amorphous SiO2 with 4.1 Si-CH3 per nm², C atom (in a molecule with no bond to the surface; bonded to 3 H and N; one of 4 alike) of intact adsorbed Zr(NEtMe)4, coverage 0.69 per nm² by PBEsol ΔSCF on r2SCAN+rVV10 geometries (remark: not checked against measurements; one small patch, and a learned potential made the glass) → C 1s chemical shift relative to C bonded to 3 H and N in gaseous tetrakis(ethylmethylamido)zirconium, averaged over 4 such atoms -0.74 eV
hydroxylated α-Al2O3(0001), with 15.3 bridging OH per nm², C atom (in a molecule with no bond to the surface; bonded to 3 H and N; one of 2 alike) of intact adsorbed SiMe3(NMe2), coverage 0.73 per nm² by HSE06 ΔSCF on r2SCAN+rVV10 geometries (remark: not checked against measurements) → shift in carbon 1s binding energy from its value for C bonded to 3 H and one N in N,N-dimethyltrimethylsilylamine vapour -0.74 eV
Ge(100)-(2×1), with one OH and one H on each dimer, and every OH on the same side of the row, C atom (in C9H21O3Ti; bonded to H, O and 2 C; one of 3 alike) of the adsorbed product of the step O-H* + Ti(OiPr)4 → O-Ti(OiPr)3* + iPrOH, coverage 0.78 per nm² by HSE06 ΔSCF on r2SCAN+rVV10 geometries (remark: not checked against measurements; the product may have lower forms) → core-level C 1s binding-energy shift (relative to C bonded to H, O and 2 C in gaseous Ti(OiPr)4) -0.49 eV
fluorinated m-HfO2(-111) at a coverage of 18.3 F atoms nm⁻², C atom (bonded to H, 2 C and Co; one of 5 alike) of intact adsorbed CoCp(CO)2, adsorption density 0.76 nm⁻² by r2SCAN ΔSCF on r2SCAN+rVV10 geometries (remark: not checked against measurements; the surface is metastable, as it has a lower form; a bond of the surface opens) → core-level C 1s binding-energy shift (relative to C bonded to H, 2 C and Co in gaseous CoCp(CO)2) 0.02 eV, initial-state part of the C 1s shift (relative to C bonded to H, 2 C and Co in gaseous CoCp(CO)2) 0.92 eV, final-state (screening) part of the C 1s shift (relative to C bonded to H, 2 C and Co in gaseous CoCp(CO)2) -0.90 eV